First-principles data

At the r²SCAN level, PdNiGe [P4/nmm, tetragonal] shows a states at the Fermi level per eV per atom of its element (Ni 3d) of 0.19, a states at the Fermi level per eV per atom of its element (Pd 4d) of 0.065, a states at the Fermi level per eV per atom of its element (Ge 4s) of 0.030 and a states at the Fermi level per eV per atom of its element (Ge 4p) of 0.15.